Compound  Space group  Case  Functional  Remark  Result
CaPd$_2$Si$_2$  I4/mmm, no. 139  (103) slab  r²SCAN  -  surface formation energy 1.09 J/m²
1.5 µm of GeSi, doped to 1e15 cm⁻³  -  -  VASP (mBJ)  an upper limit  log₁₀ tunnelling current density at breakdown -20 A/cm²
Ba3ZrO5  I4/mcm  -  r²SCAN  -  formation enthalpy -3.10 eV atom⁻¹
melilite-type Ca$_2$MgGe$_2$O$_7$  -  -  r²SCAN  -  net magnetization 0.00 Bohr magnetons per atom
LaSBr  P2$_1$/c, no. 14  -  r2SCAN+D4  -  average volume per atom 29.7 Å³/atom
RbNaO  P4/nmm  -  r2SCAN+rVV10  -  mass per unit volume 3.96 g/cm3; energy relative to the most stable decomposition products -17 meV/atom; atomization energy per atom 2.87 eV atom⁻¹
NaBaSb  P$\bar{6}$2m, no. 189  -  r²SCAN  -  mass per unit volume 4.39 g/cm3; energy relative to the most stable decomposition products -76 meV/atom; atomization energy per atom 2.96 eV atom⁻¹
Ni3RhAs2  P4mm  -  r²SCAN  -  mass per unit volume 9.24 g/cm3; energy relative to the most stable decomposition products 56 meV/atom; atomization energy per atom 4.47 eV atom⁻¹; total DOS at the Fermi energy 0.75 per eV per atom